First-principles data

TiB2 (space group #191) (AlB2-type, uniaxial tension along [0001], other stress components relaxed) was studied in r2SCAN meta-GGA (remark: past the first instability in r2SCAN), where its length of the most stretched Ti–B bond at 27.5% tensile strain equals 2.675 Å, its length of the most stretched Ti–B bond at 30% tensile strain equals 2.705 Å, its length of the most stretched Ti–B bond at 32.5% tensile strain equals 2.735 Å, its length of the most stretched Ti–B bond at 35% tensile strain equals 2.766 Å, its length of the most stretched Ti–B bond at 37.5% tensile strain equals 2.796 Å and its length of the most stretched Ti–B bond at 40% tensile strain equals 2.826 Å.